DFT results

| Compound | Case | Theory | Remark | Common logarithm of the forward rate coefficient in s⁻¹, with zero-point correction, at 125 °C | Common logarithm of the forward rate coefficient in s⁻¹, with zero-point correction, at 400 °C |
|---|---|---|---|---|---|
| oxygen vacancy near the SiO2/Si(001) interface | 0.0 Å into the Si from interface 1, total charge 0, reaction: Si-Si + H2 → Si-H + H-Si | HISS + transition-state theory with a kT/h prefactor | one path at one site in one model; the reactants have a lower arrangement; not checked against measurements | -6.9 | 1.4 |